Simulation summary

TaVN₂(100) surface (space group Imm2, #44), slab thickness = 8.6 Å by MACE-MPA-0 (machine-learned potential) => surface energy per unit area 2.02 J m-2
Bi₃SbS₃Te₃(010) surface (space group Cm, #8), slab thickness = 6.3 Å by PET-OMat-S (machine-learned potential) => surface energy per unit area 0.22 J m-2
PtTe(101̄1) surface (space group R3̄m, #166), slab thickness = 13.5 Å by PW91 (remark: doubtful: it includes the strain energy of another functional's geometry) => surface energy per unit area 0.82 J m-2
WP(112̄0) surface (space group P6̄m2, #187), slab thickness = 6.4 Å by PBEsol => surface energy per unit area 2.60 J m-2
NaBiS2 (space group R-3m), (11-20) surface, 8.0 Å film by PBE+D3(BJ) (remark: doubtful: it includes the strain energy of another functional's geometry) => surface energy per unit area 0.72 J m-2
WC-type MoN (space group P-6m2), (11-20) surface, 8.5 Å film by PBE => surface energy per unit area 1.83 J m-2
Ruddlesden-Popper Ba2SnO4 (space group I4/mmm), (001) surface, 6.6 Å film by RPBE (remark: doubtful: it includes the strain energy of another functional's geometry) => surface energy per unit area 0.40 J m-2
ordered Zr₀.₅Ti₀.₅O₂(100) surface (space group I4̄m2, #119), slab thickness = 5.8 Å by MACE-MPA-0 (machine-learned potential) => surface energy per unit area 0.62 J m-2
HfTi₂N₃(101̄0) surface (space group P3̄m1, #164), slab thickness = 10.6 Å by PET-OMat-S (machine-learned potential) => surface energy per unit area 2.43 J m-2
MgScSe₂I(100) surface (space group I4̄m2, #119), slab thickness = 8.5 Å by PBEsol => surface energy per unit area 0.31 J m-2
IrPtAu₂(112̄0) surface (space group P6̄m2, #187), slab thickness = 6.9 Å by r2SCAN => surface energy per unit area 1.45 J m-2
wurtzite InSb(112̄0) surface, slab thickness = 4.6 Å by LDA => surface energy per unit area 0.45 J m-2
PtNiGeSi (space group Pmc21), (010) surface, 5.9 Å film by LDA (remark: doubtful: it includes the strain energy of another functional's geometry) => surface energy per unit area 2.23 J m-2
ordered Hf₀.₅Ti₀.₅Si₂(010) surface (space group Amm2, #38), slab thickness = 5.4 Å by PET-OMat-S (machine-learned potential) => surface energy per unit area 1.91 J m-2
CuPt-ordered Ga₀.₅Al₀.₅As(112̄0) surface, slab thickness = 8.0 Å by PBE (remark: doubtful: it includes the strain energy of another functional's geometry) => surface energy per unit area 0.64 J m-2
PdNiGe(001) surface (space group P4/nmm, #129), slab thickness = 12.6 Å by PBE => surface energy per unit area 1.03 J m-2